{"compound": "amorphous 1:3:6 indium-gallium-zinc oxide", "system": "O atom (bonded to 1 Ga and 2 Zn; to 1 Ga and 3 Zn without the defect; 2.89 Å from the defect) at an O vacancy (charge +2; the missing O was bonded to 1 Ga and 3 Zn; nearest metals Zn at 2.2 Å, Ga at 2.3 Å, Zn at 2.5 Å, Zn at 2.6 Å and Ga at 3.1 Å)", "method": "LAK on r2SCAN geometries", "remark": "such values missed their lab check; a learned potential made the glass; includes a lasting rearrangement of the glass", "quadrupole coupling C_Q of ¹⁷O [MHz]": 3.64}
{"compound": "amorphous In-Zn oxide (In:Zn = 1:2)", "system": "O atom (bonded to 1 In and 3 Zn at 2.03 to 2.17 Å), defect-free, quenched sample 5", "method": "HSE06 on r2SCAN geometries", "remark": "such values missed their lab check; a learned potential made the glass; the sign means little, as η is near 1", "quadrupole coupling C_Q of ¹⁷O [MHz]": 3.42}
{"compound": "amorphous gallium-zinc oxide (1:1 Ga:Zn)", "system": "O atom (bonded to 2 Ga and 1 Zn at 1.84 to 1.97 Å), defect-free, quenched sample 6", "method": "r2SCAN", "remark": "such values missed their lab check; a learned potential made the glass; the sign means little, as η is near 1", "quadrupole coupling C_Q of ¹⁷O [MHz]": 3.86, "field-gradient asymmetry η": 0.94}
{"compound": "amorphous indium-zinc oxide (1:5 In:Zn)", "system": "O atom (bonded to 4 Zn; 3.10 Å from the defect) at an O vacancy (charge 0; the missing O was bonded to 4 Zn; nearest metals Zn at 1.6 Å, Zn at 1.7 Å, Zn at 1.8 Å, Zn at 2.5 Å and In at 3.0 Å)", "method": "LAK on r2SCAN geometries", "remark": "such values missed their lab check; a learned potential made the glass; it may ionize in a larger cell", "quadrupole coupling C_Q of ¹⁷O [MHz]": 3.44}
{"compound": "amorphous 1:4:1 indium-gallium-zinc oxide", "system": "O atom (bonded to 1 In and 3 Ga; 3.03 Å from the defect) at an O vacancy holding one H (charge +1; as H on metal; the missing O was bonded to 1 In and 2 Ga; nearest metals Ga at 2.1 Å, In at 2.5 Å, Ga at 2.6 Å, Ga at 3.2 Å and Ga at 3.4 Å)", "method": "HSE06 on r2SCAN geometries", "remark": "such values missed their lab check; a learned potential made the glass", "quadrupole coupling C_Q of ¹⁷O [MHz]": 2.63}
{"compound": "amorphous indium-gallium oxide (2:1 In:Ga)", "system": "O atom (bonded to 3 In and 1 Ga; 2.74 Å from the defect) at an O vacancy with one H 4.1 Å away (charge -1; as H on metal; the missing O was bonded to 1 In and 2 Ga; the metals nearest to the vacant site are In at 1.6 Å, In at 1.6 Å, In at 2.9 Å, In at 3.2 Å and Ga at 3.5 Å)", "method": "HSE06 on r2SCAN geometries", "remark": "such values missed their lab check; a learned potential made the glass; metals trap two of the electrons, and in HSE06 such forms are almost never as stable as charge +1", "quadrupole coupling C_Q of ¹⁷O [MHz]": 1.75}
{"compound": "amorphous indium-gallium oxide (1:1 In:Ga)", "system": "O atom (bonded to 2 In and 2 Ga at 1.88 to 2.38 Å), defect-free, quenched sample 5", "method": "HSE06 on r2SCAN geometries", "remark": "such values missed their lab check; a learned potential made the glass; the sign means little, as η is near 1", "quadrupole coupling C_Q of ¹⁷O [MHz]": 3.14}
{"compound": "amorphous 2:1:2 indium-gallium-zinc oxide", "system": "O atom (bonded to 3 In and 1 Ga; 3.29 Å from the defect) at interstitial H (charge +1; as a hydroxyl; nearest metals Zn at 2.5 Å, Ga at 2.5 Å, Zn at 2.5 Å, In at 2.7 Å and In at 2.7 Å)", "method": "r2SCAN", "remark": "such values missed their lab check; a learned potential made the glass; includes a lasting rearrangement of the glass", "quadrupole coupling C_Q of ¹⁷O [MHz]": 2.02, "field-gradient asymmetry η": 0.57}
{"compound": "amorphous 5:1:6 indium-gallium-zinc oxide", "system": "O atom (bonded to 3 In and 1 Zn; 3.87 Å from the defect) at interstitial H (charge +1; as a hydroxyl; nearest metals Zn at 2.4 Å, In at 2.5 Å, In at 2.6 Å, In at 2.7 Å and In at 3.0 Å)", "method": "LAK on r2SCAN geometries", "remark": "such values missed their lab check; a learned potential made the glass; the structure isn't a minimum in HSE06", "quadrupole coupling C_Q of ¹⁷O [MHz]": 2.91}
{"compound": "amorphous indium-gallium oxide (1:5 In:Ga)", "system": "O atom (bonded to 1 In and 2 Ga; 2.60 Å from the defect) at an O vacancy holding one H (charge -1; as H on metal; the missing O was bonded to 1 In and 2 Ga; nearest metals Ga at 1.7 Å, In at 1.8 Å, Ga at 2.2 Å, Ga at 3.2 Å and Ga at 3.3 Å)", "method": "HSE06 on r2SCAN geometries", "remark": "such values missed their lab check; a learned potential made the glass; metals trap two of the electrons, and in HSE06 such forms are almost never as stable as charge +1", "quadrupole coupling C_Q of ¹⁷O [MHz]": 6.31}
{"compound": "low-density a-InGaZnO4 (ρ = 5.53 g/cm³)", "system": "O atom (bonded to 1 In, 1 Ga and 2 Zn; 3.98 Å from the defect) at interstitial H (charge +1; as a hydroxyl; nearest metals Ga at 2.3 Å, Zn at 2.4 Å, Zn at 2.5 Å, Zn at 2.5 Å and Ga at 2.9 Å)", "method": "LAK on r2SCAN geometries", "remark": "such values missed their lab check; a learned potential made the glass", "quadrupole coupling C_Q of ¹⁷O [MHz]": 2.27}
{"compound": "amorphous In2O3 (a-In2O3)", "system": "O atom (bonded to 4 In at 2.16 to 2.20 Å), defect-free, quenched sample 6", "method": "r2SCAN", "remark": "such values missed their lab check; a learned potential made the glass", "quadrupole coupling C_Q of ¹⁷O [MHz]": 1.13, "field-gradient asymmetry η": 0.53}
{"compound": "amorphous In-Ga-Zn oxide (In:Ga:Zn = 2:3:1)", "system": "O atom (bonded to 2 In and 2 Zn; 3.98 Å from the defect) at an O vacancy holding one H (charge -1; as H on metal; the missing O was bonded to 1 In, 2 Ga and 1 Zn; nearest metals In at 1.6 Å, Ga at 2.0 Å, Ga at 2.1 Å, Zn at 2.7 Å and Ga at 3.5 Å)", "method": "r2SCAN", "remark": "such values missed their lab check; a learned potential made the glass; it may ionize in a larger cell; metals trap two of the electrons, and in HSE06 such forms are almost never as stable as charge +1", "quadrupole coupling C_Q of ¹⁷O [MHz]": 1.16, "field-gradient asymmetry η": 0.02}
{"compound": "amorphous gallium-zinc oxide (2:1 Ga:Zn)", "system": "O atom (of a hydroxyl; neighbours Ga at 1.89 Å (which has 4 O), Zn at 2.15 Å (4 O), Zn at 2.15 Å (5 O); H at 0.977 Å; 0.98 Å from the defect) at interstitial H (charge +1; as a hydroxyl; nearest metals Ga at 2.3 Å, Zn at 2.6 Å, Zn at 2.6 Å, Ga at 3.1 Å and Zn at 3.1 Å)", "method": "HSE06 on r2SCAN geometries", "remark": "such values missed their lab check; a learned potential made the glass", "quadrupole coupling C_Q of ¹⁷O [MHz]": -6.18, "field-gradient asymmetry η": 0.86}
{"compound": "amorphous gallium-zinc oxide (5:1 Ga:Zn)", "system": "O atom (bonded to 2 Ga and 1 Zn; 2.62 Å from the defect) at an O vacancy (charge +2; the missing O was bonded to 3 Ga and 1 Zn; nearest metals Ga at 1.9 Å, Ga at 2.3 Å, Zn at 2.5 Å, Ga at 2.8 Å and Ga at 3.0 Å)", "method": "LAK on r2SCAN geometries", "remark": "such values missed their lab check; a learned potential made the glass; includes a lasting rearrangement of the glass", "quadrupole coupling C_Q of ¹⁷O [MHz]": 4.30}
{"compound": "amorphous indium-zinc oxide (5:1 In:Zn)", "system": "O atom (bonded to 3 In and 1 Zn; 3.04 Å from the defect) at an O vacancy holding one H (charge +1; as H on metal; the missing O was bonded to 3 In; nearest metals In at 2.0 Å, In at 2.0 Å, In at 2.2 Å, Zn at 3.3 Å and In at 3.6 Å)", "method": "LAK on r2SCAN geometries", "remark": "such values missed their lab check; a learned potential made the glass", "quadrupole coupling C_Q of ¹⁷O [MHz]": -3.24}